- Cr₂In₃ScO₁₂ (Amm2, #38): GGA-PBEsol formation energy -1.9 eV/atom
- SrBa₂Na₃AsSb₂ (Amm2, #38): r²SCAN formation energy -1.1 eV/atom
- Ti₄Zr (I4/m, #87): PET-MAD-S 1.6 (machine-learned potential) formation energy 0.1 eV/atom
- InGaSeTe (P3m1), sheet, 1 layer: r2SCAN+D3(BJ) formation energy -0.4 eV/atom